## freestanding HfO₂ membrane with (111) faces and 6 cation layers, derived from the monoclinic P21/c polymorph, bare slab, 2 La_Hf + 1 V_O per 49 Å² cell, La in the middle layers
r2SCAN on r2SCAN+rVV10 geometries results
remark: not checked against measurements
La solution energy with hexagonal La₂O₃ as reactant and monoclinic HfO₂ as product: 0.930 eV per La
absolute change in vacuum-level offset upon doping: 0.11 eV

## hydroxylated α-Al₂O₃(0001) with a bridging OH density of 15.3 nm⁻², band of the O-H stretch of hydrogen-bonded OH bonded to two Al and Ti (the higher in wavenumber of 2 such; one mode per cell) at the reacting site after the step O-SiMe3* + TiCl4 → O-TiCl3* + SiMe3Cl (earlier: SiMe3(NMe2) binds at O-H and loses NMe2 as HNMe2), 1.4 nm² per periodic cell
GGA-PBEsol results
remark: the product may have lower forms
mean length of the bonds involved in the stretch: 0.996 angstrom

## cubic Mo₃Al [Pm3̄n], vacancy-mediated Cr diffusion, substitutional on the Mo site, paired with V_Mo
RPBE on r2SCAN geometries results
local magnetic moment on Cr in the most stable configuration: 0 μ_B

## α-cristobalite SiO2(101) with 4.9 single silanols per nm², O atom (in C3H9O5Si; bonded to O and Si) of the adsorbed product of the step O-SiMe(OMe)2* + O3 → O-Si(OMe)2(OOOMe)* (earlier: SiMe(OMe)3 binds at O-H and loses OMe as MeOH), coverage 0.61 per nm²
r2SCAN ΔSCF on r2SCAN+rVV10 geometries results
remark: not checked against measurements; the product may have lower forms
O 1s initial-state shift vs O bound to O in gaseous O₃: -1.45 eV

## MgF₂(110) slab, ligand transfer F* + AlCl(CH3)2 → Cl* + AlF(CH3)2, which hands Cl to a top Mg atom (originally bonded to 5 F), 1.58 nm² slab cell
rev-vdW-DF2//r2SCAN+rVV10 results
remark: not checked against measurements; the ligand ends on another atom
reaction energy from the most strongly bound state found to the separated products: 1.95 eV

## Ga_Cd-doped wurtzite CdS (P63mc, 2.78% of Cd sites, 5.5×10²⁰ cm⁻³), periodically arranged neutral impurities, cell dimensions from r2SCAN+rVV10 for the undoped crystal, no spin-orbit interaction
HSE06 on r2SCAN geometries results
remark: not checked against measurements
no. of mobile electrons per dopant atom: 1
calculated energy gap of the pure host crystal: 2.218 eV

## TiN(111) capped by a complete NH layer occupying the next N layer's sites, reaction N-H* + TiBr4 → N-TiBr3* + HBr (first ligand exchange), in-plane supercell area 0.93 nm²
transition-state theory on rev-vdW-DF2//r2SCAN+rVV10 results
remark: r2SCAN+rVV10 missed its lab check on barriers; a higher saddle may lie on the way; a lower path may exist
lg(r/s⁻¹) per free surface site, gas → TS, 1 Torr, 200 °C: -0.7
lg(r/s⁻¹) per free surface site, gas → TS, 1 Torr, 300 °C: -0.5
lg(r/s⁻¹) per free surface site, gas → TS, 1 Torr, 400 °C: -0.3
base-10 logarithm of the rate constant (s⁻¹) at 100 °C, with the adsorbed state as the initial state: -1.6
base-10 logarithm of the rate constant (s⁻¹) at 200 °C, with the adsorbed state as the initial state: 1.3
base-10 logarithm of the rate constant (s⁻¹) at 300 °C, with the adsorbed state as the initial state: 3.1

## MFM capacitor at V = 0 (film: Pca21 Hf₀.₅Zr₀.₅O₂ (001), both electrodes: IrO₂ (100) with O termination), 8 cation planes thick, ordered alloy, rutile IrO2 strained to fit the film, abrupt single-domain model, polarization counted from cubic fluorite, with 1 O removed for each outermost cation at its top interface, polarized away from the top interface
RPBE on r2SCAN+rVV10 geometries results
remark: the same calculation in HSE06 missed its lab check; an electrode reconstructed
electron barrier height for polarization directed away from the interface: 2.11 eV
electron Schottky barrier height with polarization pointing toward the interface: 1.26 eV
φ_Bp at the interface where P points from the electrode into the film: 2.01 eV
E_F − E_V at the interface that the polarisation points towards: 2.87 eV

## CH4 adsorbed on Al-terminated D023-ZrAl3(110)
rev-vdW-DF2 results
remark: this method missed its lab check on binding energies
ΔG_ads (harmonic approximation, 200 °C, 10 Pa): 0.66 eV
ΔG_ads (harmonic approximation, 300 °C, 10 Pa): 0.81 eV
ΔG_ads (harmonic approximation, 400 °C, 10 Pa): 0.95 eV

## gaseous WCl4(OiPr)2, name: tetrachlorodiisopropoxotungsten
ωB97X-D3(BJ) results
min. W-Cl distance (centre to ligand): 2.293 angstrom
center-to-ligand d_max(W–Cl): 2.355 angstrom
r(W-O) (center to ligand): 1.814 angstrom
min ∠Cl-W-Cl: 90 deg
largest angle subtended at W by two Cl atoms: 180 deg
smallest ∠(Cl–W–O): 85 deg

## a-In–Ga–Zn–O with cation ratio In:Ga:Zn = 2:3:1, O atom (neighbours Ga at 1.89 Å (which has 3 O), Ga at 1.98 Å (5 O), Zn at 2.04 Å (4 O), Zn at 2.24 Å (5 O); 3.48 Å from the defect) at an O vacancy holding one H (charge 0; as H on metal; the missing O was bonded to 2 In, 1 Ga and 1 Zn; nearest metals In at 2.0 Å, Zn at 2.2 Å, Ga at 2.4 Å, In at 2.9 Å and Ga at 3.5 Å)
LAK on r2SCAN geometries results
remark: a learned potential made the glass; it may ionize in a larger cell; this form is never the stable one in HSE06
integrated s spin density within the atom's PAW sphere: 0.008 electrons
atomic p spin population (PAW sphere): 0.101 electrons

## wet-etch step in which aqueous F⁻ breaks the Si-O bond of the SiO₂ cluster model Si(OSiH₃)F₂-OSiH₃, explicit solvation by 2 further H2O, 1 mol dm⁻³ etchant, by an associative mechanism
DLPNO-CCSD(T)/CBS//B3LYP-D4 plus ωB97M-V/SMD solvation results
remark: this method missed its lab check
activation free energy at 25 °C (largest rise from the reactants or any earlier minimum): 76.9 kJ/mol
log₁₀(k_TST/s⁻¹) per bond (25 °C, [etchant] = 1 M): -0.7

## Cl-covered Ru(101̄0) (6.5 Cl atoms per nm² on the terrace), etch step *RuO2 + *Cl → RuO2Cl(g) (the Ru is an adatom, and takes Cl from the terrace), 0.92 nm² slab cell
r2SCAN+rVV10 results
remark: r2SCAN+rVV10's magnetism here may be an artefact
transition-state Bader charge of the reacting Cl atom: -0.51 e

## InAs (F-43m) at a substitutional Hf doping level of 5.6×10²⁰ cm⁻³ (In-site dopant fraction x = 3.12%), periodically arranged neutral impurities, cell dimensions from r2SCAN+rVV10 for the undoped crystal, no spin-orbit interaction
r²SCAN results
remark: the same calculation in HSE06 missed its lab check; dopant states pin the Fermi level, so the carrier count is an estimate
calculated Δ(E_C − E_V) on doping for the host-like band edges: 0.182 eV

## S/Cu(110) at a coverage of 8.4 atoms/nm², recoil ejection of S from the surface, outward normal impulse on an outermost sulfur atom bound to the surface via 4 copper neighbors, recoil energy 6.292 eV, one trajectory in a 0.72 nm² simulation cell at 0 K
r2SCAN molecular dynamics results
increase in potential energy at t = 8.74 fs: 0.61 eV
increase in potential energy at t = 18.4 fs: 1.76 eV
increase in potential energy at t = 27.53 fs: 2.67 eV
increase in potential energy at t = 40.1 fs: 3.35 eV
increase in potential energy at t = 54.72 fs: 3.91 eV
increase in potential energy at t = 75.26 fs: 4.39 eV

## interphase-boundary diffusion of Li along coincidence-matched Rh(111)/Al-terminated α-Al₂O₃(0001), periodic interface cell with 3:1 surface cells, 30° between the lattices, Al₂O₃ strain -2.2% × -2.2%
RPBE results
remark: the same calculation in r2SCAN missed its lab check; an idealized interface; the cell's two interfaces act on each other across the thin layer
E_seg relative to the most stable bulk Rh site (negative = bound): -0.80 eV

## gaseous ZnMe(hfac), name: (hexafluoroacetylacetonato)(methyl)zinc
binary-encounter-Bethe (BEB) theory on G0W0 levels//ωB97X-D3(BJ) results
remark: this method missed its lab check
total electron ionization (EI) cross-section maximum: 23.3 Å²

## the gas-phase oxidative addition Ru(cymene) + CH4 → RuH(cymene)(CH3), cymene: p-cymene
PW6B95-D3(BJ)//ωB97X-D3(BJ) (ωB97X-V for some structures) results
remark: the same calculation in ωB97M-V missed its lab check on transition metals' reaction enthalpies
enthalpy change of the reaction at 298 K: -76.8 kJ/mol

## gaseous Cu(nacnac)(C2H4), name: (N,N'-dimethyl-2,4-pentanediiminato)(ethylene)copper
PBE0-D3(BJ)//ωB97X-D3(BJ) results
remark: not checked against measurements; the ion is at best metastable
EA (adiabatic, to the rearranged anion): -0.61 eV
VDE of the rearranged anion: 1.57 eV

## ferroelectric orthorhombic hafnium(IV) oxide, pair made of a Ti-for-Hf substitution and a Si-for-Hf substitution, most stable configuration of each charge state
HSE results
remark: the spin is unsure; not checked against measurements
algebraically smallest eigenvalue of P_ij, the elastic dipole tensor, in the -2 charge state with E_F at the valence-band edge (positive if the crystal expands): 1.2 eV
middle of the three eigenvalues of the elastic dipole P, charge state q = -2, Fermi level pinned at the VBM, P > 0 for expansion: 5.7 eV
highest elastic dipole principal value for the defect with charge -2, Fermi level at the top of the valence band (expansion positive): 9.4 eV

## ion-pair process e⁻ + Zn(SiCl₃)Cl → [ZnCl]⁻ + [SiCl₃]⁺ + e⁻ (gas phase)
CCSD(T)//ωB97X-D3(BJ) results
remark: not checked against measurements
thermochemical threshold at 0 K: 8.85 eV

## a-In–Ga–Zn–O with cation ratio In:Ga:Zn = 2:1:1, In atom (with a share of the trapped electrons; neighbours O at 2.17, 2.18, 2.20, 2.37 and 2.37 Å; nearest metal In at 2.86 Å; 2.74 Å from the defect) at interstitial H (charge -1; as a hydroxyl; nearest metals Zn at 2.6 Å, Ga at 2.7 Å, In at 2.7 Å, In at 2.7 Å and Zn at 3.1 Å)
HSE06 on r2SCAN geometries results
remark: such values missed their lab check, which had only other elements; a learned potential made the glass; it may ionize in a larger cell; metals trap two of the electrons, and in HSE06 such forms are almost never as stable as charge +1
¹¹⁵In C_Q: 211 MHz
EFG asymmetry parameter η: 0.73

## a-InZnO (In:Zn = 1:2), O atom (bonded to 1 In and 3 Zn; 3.64 Å from the defect) at an O vacancy (charge 0; the missing O was bonded to 4 Zn; nearest metals Zn at 1.4 Å, Zn at 1.6 Å, Zn at 1.7 Å, Zn at 2.3 Å and Zn at 3.1 Å)
r²SCAN results
remark: not checked against measurements; a learned potential made the glass; with the core hole its sign may differ
initial-state ΔBE(O 1s) vs. the O mean in the defect-free film: -0.05 eV
initial-state O 1s core-level binding energy shift relative to the same atom in the defect-free structure: 0.06 eV

## bare monoclinic ZrO2(-111), N atom (bonded to H, C and Si, and to Zr of the surface) of intact adsorbed SiH2(NHtBu)2, coverage 0.75 per nm²
r2SCAN on r2SCAN+rVV10 geometries results
net Bader charge of the nitrogen atom in the ground state: -1.56 e
net Bader charge of the core-ionized nitrogen atom, core-hole charge included: -1.38 e
adsorbate Bader electron gain in the core-hole state (overstates charge transfer): 0.21

## step SiI₃CH₃* → CH₃* + SiI₃* on the tetragonal polymorph of MoSi₂, (110) facet, Mo/Si-terminated
RPBE//rev-vdW-DF2 results
remark: a much lower path may exist
activation energy from the adsorbed reactant: 1.79 eV
E_TS − E(gas-phase reactant): 0.59 eV

## Si(111), with one H on each top Si atom, after 7.8 exchanges per nm² of H for Cl, one impact of a neutral 50 eV Ar atom, incident along the normal, on a line that passes 1.72 Å from Cl 2.1 Å above the top and 1.72 Å from Si at the top, slab at 0 K, at the moment of the greatest force on the projectile
r²SCAN results
remark: not checked against measurements; one trajectory, not a mean
potential energy with respect to the substrate at rest and the projectile at infinite separation: 26.70 eV

## the reaction MoO2(acac)2* → MoO(acac)2* + O* on Mo(321) precovered with 5.4 Al per nm², 1.67 nm² cell, acac: acetylacetonate
harmonic transition-state theory on RPBE//rev-vdW-DF2 results
remark: may be too fast, as any rise to the separated fragments isn't counted
log10 of the rate constant of the forward reaction in s⁻¹ at 200 °C: 6.2
log10 of the rate constant of the forward reaction in s⁻¹ at 300 °C: 7.7
log10 of the rate constant of the forward reaction in s⁻¹ at 400 °C: 8.7
log10 of the reaction probability per gas-surface collision at 300 °C: 0.0

## monolayer of MoS2, then modified (S replaced by 2 O: 2.9 per nm²), recoil ejection of SO2 from the surface, kick along the outward normal to the group SO2 as a whole with ligands that it shared with its neighbours, which has 1 S-O and 1 O-Mo bonds to the surface and whose S lies 0.87 Å below the highest atom, 1.40 nm² cell at 0 K, one trajectory after a recoil of 2.577 eV
r2SCAN molecular dynamics results
remark: may be off, as the trajectory didn't conserve energy well
increase in potential energy at t = 20.04 fs: 0.69 eV
increase in potential energy at t = 44.04 fs: 1.33 eV
increase in potential energy at t = 80.04 fs: 1.66 eV
increase in potential energy at t = 266.04 fs: 1.67 eV
increase in potential energy at t = 401.03 fs: 0.72 eV
increase in potential energy at t = 452.03 fs: 0.61 eV

## a-Ta₂O₅, reaction Ta-O + HBr → Ta-Br + H-O of one molecule with one Ta-O bond, on average for 3 bonds taken as representative
r2SCAN on r2SCAN+rVV10 geometries results
remark: the same calculation in r2SCAN+rVV10 missed its lab check on reaction energies; a learned potential made the glass; the search is unsure in glasses with a metal; many such bonds gave no path; at some sites the attacked bond doesn't fully break; at some sites the search may have missed a lower form; at some sites it includes a lasting rearrangement of the glass
E(product) − E(empty glass) − E(free molecule): 2.14 eV

## β-PbF2(111), reaction Pb(Me2amd)2* → Pb vacancy + Pb(Me2amd)2(g) (Me2amd = N,N'-dimethylacetamidinate) at a top Pb atom (originally bonded to 7 F), 1.35 nm² cell
RPBE//r2SCAN+rVV10 results
remark: not checked against measurements; may include a rearrangement of the surface; the vacancy's form may be peculiar to r2SCAN+rVV10
etch product desorption energy: -0.07 eV

## 3C-SiC [F-43m], Cu on Si's site, net spin 3 μB at charge 0 and 2 μB at charge -1
r²SCAN results
remark: the spin is unsure; such energies were too low in their lab check
vertical luminescence energy for conduction-band electron capture, initial defect charge 0: 0.40 eV
optical ionization energy (vertical) for electron detrapping from charge -1: 0.88 eV
vertical emission energy for radiative hole capture at charge state -1: 0.85 eV
vertical optical ionization energy, hole to the valence band, initial charge state 0: 1.32 eV

## cubic columbium carbide [Fm3̄m], vacancy-mediated Cr diffusion, Nb sublattice, paired with V_Nb, rich limits at the elemental references or the onset of spontaneous vacancy formation, other compounds not considered
optB86b-vdW on r2SCAN geometries results
remark: the same calculation in r2SCAN missed its lab check; diffusion in real samples may be far faster
Nb-rich activation energy for diffusion via equilibrium vacancies: 7.92 eV
C-rich activation energy for diffusion via equilibrium vacancies: 7.79 eV